compound  space group  case  method  remark  result  measured
NbZrO4  P4/mmm  -  GGA-PBEsol  -  N(E) within ~0.2 eV of E_F 0.717 states/eV per atom  -
Pd2SnGe  Pmn21  -1% uniaxial strain along [100]  revPBE  -  N(E) within ~0.2 eV of E_F 0.249 states/eV per atom  -
Sn2CSi  P3m1  +2.4% uniaxial strain along [0001]  GGA-PBEsol  -  N(E) within ~0.2 eV of E_F 0.221 states/eV per atom; average band velocity magnitude at E_F 4.383 10⁵ m/s; strain energy 5.651 meV/atom; axial stress under uniaxial loading (tensile positive) 3.560 GPa  -
NbRe5  Cmmm  -  r²SCAN  -  N(E) within ~0.2 eV of E_F 0.834 states/eV per atom  -
LiSc  P4mm  -  GGA-PBE  -  N(E) within ~0.2 eV of E_F 1.179 states/eV per atom  -
SnTe  P6_3/mmc  started as NiAs type  AM05  -  N(E) within ~0.2 eV of E_F 0.175 states/eV per atom; average band velocity magnitude at E_F 5.848 10⁵ m/s  -
Y2TiAlO6  P4/mmm  -  r²SCAN  -  N(E) within ~0.2 eV of E_F 0.260 states/eV per atom; spin polarization ratio near the Fermi energy 64.41 %; max. atomic spin moment m_s 0.588 Bohr magnetons  -
ordered Ba0.5Ca0.5CrO3  P4/mmm  spins ferromagnetic  GGA-PBEsol  -  N(E) within ~0.2 eV of E_F 0.704 states/eV per atom; spin polarization ratio near the Fermi energy 86.47 %; max. atomic spin moment m_s 1.480 Bohr magnetons  -
hexagonal FeTe  -  +1% uniaxial strain along [0001], other dimensions held  LDA  -  N(E) within ~0.2 eV of E_F 1.030 states/eV per atom; average band velocity magnitude at E_F 2.736 10⁵ m/s; spin polarization ratio near the Fermi energy -40.45 %; max. atomic spin moment m_s 2.083 Bohr magnetons  unstrained FeTe (P4/nmm): ordered moment = 2.3 μB (for Fe, approximate)
β-LiAl  -  -  GGA-PBEsol  -  N(E) within ~0.2 eV of E_F 0.183 states/eV per atom; average band velocity magnitude at E_F 5.594 10⁵ m/s  -
CuS  Fm-3m  on the lattice of CuSe  AM05  -  N(E) within ~0.2 eV of E_F 0.613 states/eV per atom; average band velocity magnitude at E_F 6.799 10⁵ m/s  -
CeO  Fm-3m  -1% biaxial strain in the (111) plane  PBE+SOC  doubtful  N(E) within ~0.2 eV of E_F 1.554 states/eV per atom  -
ordered Si1.5Ge0.5C  P3m1  -  GGA-PBE  -  N(E) within ~0.2 eV of E_F 0.258 states/eV per atom  -
1T-PdTe2  -  +2.25% shear strain between [1-100] and [0001]  optB88-vdW  -  N(E) within ~0.2 eV of E_F 0.530 states/eV per atom; strain energy -0.365 meV/atom; shear stress component 0.196 GPa  -
MoP  P-6m2  -  GGA-PBEsol  -  N(E) within ~0.2 eV of E_F 0.386 states/eV per atom; average band velocity magnitude at E_F 6.273 10⁵ m/s  -
PtNiTe2  R3m  +1.5% biaxial strain in the (0001) plane  optB88-vdW  -  N(E) within ~0.2 eV of E_F 0.559 states/eV per atom; average band velocity magnitude at E_F 6.309 10⁵ m/s; strain energy 4.401 meV/atom; average in-plane stress (tensile positive) 2.170 GPa  -
Cr2Bi  I4/mmm  -  GGA-PBE  doubtful  N(E) within ~0.2 eV of E_F 1.157 states/eV per atom; average band velocity magnitude at E_F 3.096 10⁵ m/s  -
Se  C2/m  -  LDA  doubtful  N(E) within ~0.2 eV of E_F 0.173 states/eV per atom  -
Si4C3Ge  Amm2  -  SCAN  -  N(E) within ~0.2 eV of E_F 0.093 states/eV per atom  -
Pb3CGe2  P3m1  -  GGA-PBE  -  N(E) within ~0.2 eV of E_F 0.278 states/eV per atom; shear modulus (VRH average) 18.01 GPa; isotropic Young's modulus in the Voigt–Reuss–Hill (VRH) scheme 47.22 GPa; elastic stiffness c11 64.45 GPa; elastic stiffness c12 30.83 GPa; elastic stiffness c13 26.07 GPa  -
AlBP2  P-3m1  -  PBE+D3(BJ)  -  N(E) within ~0.2 eV of E_F 0.298 states/eV per atom  -
MgSnSb2  R3m  -  PBE+D3(BJ)  doubtful  N(E) within ~0.2 eV of E_F 0.141 states/eV per atom  -
Ti3NiSi4  Pm  -1% biaxial strain in the (001) plane  GGA-PBEsol  -  N(E) within ~0.2 eV of E_F 0.506 states/eV per atom; strain energy 1.162 meV/atom; average in-plane stress (tensile positive) -1.279 GPa  -
Sr2ZrNbO6  Pmm2  on the lattice of Sr2ZrPbO6  GGA-PBEsol  -  N(E) within ~0.2 eV of E_F 0.250 states/eV per atom  -
PtZnSb3  I4mm  -  r2SCAN+SOC  -  N(E) within ~0.2 eV of E_F 0.476 states/eV per atom  -
WPI  P-6m2  -  LDA  -  N(E) within ~0.2 eV of E_F 0.561 states/eV per atom  -
MoCoNi  I4mm  -  GGA-PBEsol  -  N(E) within ~0.2 eV of E_F 1.171 states/eV per atom; average band velocity magnitude at E_F 2.848 10⁵ m/s; spin polarization ratio near the Fermi energy -24.69 %; max. atomic spin moment m_s 0.782 Bohr magnetons  -
ordered Ba0.5Sr0.5RuO3  P4/mmm  at 3 GPa  GGA-PBEsol  -  N(E) within ~0.2 eV of E_F 0.521 states/eV per atom; spin polarization ratio near the Fermi energy 5.85 %; max. atomic spin moment m_s 1.121 Bohr magnetons  -
IrRhCu6  P-6m2  at 12 GPa  LDA  -  N(E) within ~0.2 eV of E_F 0.862 states/eV per atom  -
PtCuAl2  P2_1  +2.4% shear strain between [100] and [010]  GGA-PBE  -  N(E) within ~0.2 eV of E_F 0.254 states/eV per atom  -
ordered ReS1.5Te0.5  P3m1  -  LDA  -  N(E) within ~0.2 eV of E_F 0.812 states/eV per atom; max. atomic spin moment m_s 0.000 Bohr magnetons  -
IrCoGeSi  P2_1  +2% uniaxial strain along [001]  r²SCAN  doubtful: the average over energy may be far from the value at the Fermi level itself, and can even change the other way  N(E) within ~0.2 eV of E_F 0.306 states/eV per atom  -